Simulation summary

the acid–base equilibrium [Zn(H₂O)₆]²⁺ ⇌ H⁺ + [Zn(OH)(H₂O)₅]⁺ in aqueous medium was studied in ωB97M-V/C-PCM//B3LYP-D4 with no outer waters and a literature proton hydration energy (remark: the same calculation in ωB97M-V/SMD missed its lab check), where its pKa at 25 °C equals 7.1. Within r2SCAN+rVV10, the reaction N-H* + SiH2Cl2 → N-SiH2Cl* + HCl (first ligand exchange) on β-Si₃N₄(0001) surface with 6.0 NH₂/nm² and 6.0 NH/nm² (1.50 nm² supercell) is found to have a zero-point correction to the adsorption energy before reaction of 0.07 eV and a zero-point correction to the reaction energy (from the separated reactants to the separated products) of -0.12 eV. Within r2SCAN+rVV10, a free-standing (100) slab of antipolar orthorhombic (Pbca) HfO₂ with 6 cation layers (HF adsorbed on both surfaces at 1 per 26 Å² each, indexed to lattice parameters 10.0, 5.2 and 5.0 Å) (remark: not checked against measurements) is found to have a mean bond length of F bound to 1 cation (at the surface) of 1.95 Å, a mean Bader charge of F bound to 1 cation (at the surface) of -0.73 e, a mean bond length of O bound to 2 cations (at the surface) of 1.96 Å, a mean Bader charge of O bound to 2 cations (at the surface) of -1.21 e, a mean bond length of O bound to 4 cations (at the surface) of 2.19 Å and a mean Bader charge of O bound to 4 cations (at the surface) of -1.35 e. An isolated [100] nanowire with a diameter of 0.58 nm, made of ruthenium aluminide [Pm3̄m] (6-atom Al₃Ru₃ repeat unit) was studied in PBEsol on rescaled r2SCAN geometries, where its density of states at the Fermi level equals 1.24 states/(eV atom). Co(CO)₄* on Si-terminated CoSi₂(111) precovered by CO* at 3.6 nm⁻² (supercell area of 1.12 nm²) was studied in rev-vdW-DF2, where its net Bader charge on the adsorbate equals -0.82 e, its work function change on adsorption equals -0.13 eV and its highest harmonic wavenumber of the adsorbate equals 2055 cm-1. the reaction Me-amd* → CH3NC(CH3)NCH2* + H* on Ni-terminated δ-Ni2Si(100) (axes b < a < c) (Me-amd: N,N'-dimethylacetamidinate) was studied in rev-vdW-DF2 (remark: this method missed its lab check), where its activation barrier from the adsorbed reactant equals 0.84 eV. The reaction Ru(EtCp)2 → C14H17Ru* + H* (by C-H scission; Ru(EtCp)2 = bis(ethylcyclopentadienyl)ruthenium) at a full inhibitor layer of aniline (bound by aniline → C6H6N* + ½ H2; 3.4 per nm²), less one molecule per cell, on bare WC(0001), ending in W (0.88 nm² cell) was studied in rev-vdW-DF2//r2SCAN+rVV10 (remark: not checked against measurements; crowded by its periodic images), where its activation barrier (from the adsorbed state) equals 0.66 eV. the gas-phase reaction Si(NSi2H6)(OMe)3 → Si(OMe)3 + NSi2H6 (NSi2H6: disilylamido) was studied in a collision-limit estimate on ωB97M-V//PBE0-D3(BJ) (remark: not checked against measurements), where its log10 of an upper bound on the high-pressure rate constant in s⁻¹ (200 °C) equals -37.3, its log10 of an upper bound on the high-pressure rate constant in s⁻¹ (300 °C) equals -27.3 and its log10 of an upper bound on the high-pressure rate constant in s⁻¹ (400 °C) equals -20.2.